Simulation summary

At the r2SCAN on r2SCAN+rVV10 geometries level, intact adsorbed SiH(NMe2)3 on bare a-InGaZnO₄ (θ = 0.86 nm⁻²) (remark: one small patch, and a learned potential made the glass; at best metastable, as a reacted form is lower; a bond of the surface opens) shows a shift of the vacuum level by the adsorbate (relative to the adsorbate-free surface) of -1.22 eV.